Computed values

Calculations on one impact of a neutral 25 eV F atom on Br-terminated Si(100)-(2×1) (one Br per dimer atom) (normal-incidence trajectory, lateral offset 0.93 Å from Br (2.1 Å above top) and 0.70 Å from Si (at top), T = 0 K, evaluated when the force on the projectile is greatest) with r2SCAN molecular dynamics (remark: one trajectory, not a mean) yield a force on the incident particle of 71.0 eV/Å, a projectile distance to the closest silicon atom of 1.12 angstrom, a projectile depth d below the host's uppermost atom (d < 0 above it) of -0.61 angstrom and a projectile KE of 4.14 eV. Calculations on one impact of a neutral 5 eV O atom on a-SiO$_2$ surface at a free OH coverage of 1.4 per nm² (normal incidence, impact line 0.34 Å from an O atom 0.6 Å below the top and 1.46 Å from a Si atom 1.2 Å below the top, slab at 0 K, at peak force on the projectile) with r2SCAN molecular dynamics (remark: one trajectory, not a mean; a learned potential made the glass) yield a force on the incident particle of 14.3 eV/Å, a projectile distance to the closest oxygen atom of 1.24 angstrom and a projectile depth d below the host's uppermost atom (d < 0 above it) of -0.36 angstrom.